Calculated properties

crystal  space group  functional  result
Cd2SnGeAs4  I-42m  BEEF-vdW  V/N 28.6 Å³ per atom
Ba$_2$SiS$_4$ (barium thiosilicate)  P2$_1$/m  r²SCAN  electron effective mass 0.94 m_e